Computed values

Crystal	System	Theory	Remark	¹⁷O NMR quadrupolar coupling parameter C_Q [MHz]
low-density amorphous InGaZnO4 (5.53 g/cm³)	O atom (bonded to 1 In, 1 Ga and 2 Zn; 3.28 Å from the defect) at an O vacancy (charge 0; the missing O was bonded to 3 In; nearest metals In at 1.8 Å, In at 2.3 Å, In at 2.3 Å, Ga at 3.6 Å and Zn at 3.6 Å)	HSE06 on r²SCAN geometries	such values missed their lab check; a learned potential made the glass; the sign means little, as η is near 1	2.19